DFT results

With EAM (force field), we obtain for hcp Ru [P63/mmc] (+1.6% biaxial strain in the (0001) plane) (remark: without LO-TO splitting) a highest Γ-point phonon frequency of 339 cm-1.